Ga2NiLa (Cmmm), r2SCAN structure, axes a < c < b; r2SCAN; ⟨vF⟩: 4.58 ×10⁵ m/s
Al12Mo (Im-3), r2SCAN structure; HSE06; ⟨vF⟩: 7.01 ×10⁵ m/s
LaAuAl (Pnma), r2SCAN structure, axes b < c < a; r2SCAN; ⟨vF⟩: 3.58 ×10⁵ m/s
YCu4In (F-43m), r2SCAN structure; PBEsol (remark: its Fermi surface is small, so slight doping could change this greatly); ⟨vF⟩: 4.58 ×10⁵ m/s
L12 Rh3Ti, r2SCAN structure; r2SCAN+SOC; ⟨vF⟩: 5.45 ×10⁵ m/s
beta′-ZnAg (Pm-3m), r2SCAN structure; HSE06; ⟨vF⟩: 17.1 ×10⁵ m/s
Cu2HfIn (Fm-3m), r2SCAN structure; PBEsol; ⟨vF⟩: 7.49 ×10⁵ m/s
B2 AlPd, r2SCAN structure; HSE06; ⟨vF⟩: 13.1 ×10⁵ m/s
RhScGe (Pnma), r2SCAN structure, axes b < a < c; LAK; ⟨vF⟩: 3.83 ×10⁵ m/s
NbSn2 (Fddd), r2SCAN structure, axes a < b < c; PBEsol; ⟨vF⟩: 4.24 ×10⁵ m/s
CaPdIn4 (Cmcm), r2SCAN structure, axes a < c < b; r2SCAN+SOC; ⟨vF⟩: 9.12 ×10⁵ m/s
Ni3Zr2Si4 (Cmce), r2SCAN structure, axes a < c < b; HSE06; ⟨vF⟩: 5.33 ×10⁵ m/s
gamma-TiCu (P4/nmm), r2SCAN structure; r2SCAN; ⟨vF⟩: 4.27 ×10⁵ m/s
LiB (lithium monoboride) (P6_3/mmc), r2SCAN structure; r2SCAN (remark: the lattice has imaginary phonons at 295 K in one or more functionals); ⟨vF⟩: 8.57 ×10⁵ m/s
AlSrGe (P-6m2), r2SCAN structure; r2SCAN+SOC (remark: the lattice has imaginary phonons at 295 K in one or more functionals); ⟨vF⟩: 6.56 ×10⁵ m/s
Sn3Lu5 (P6_3/mcm), r2SCAN structure; LAK; ⟨vF⟩: 3.17 ×10⁵ m/s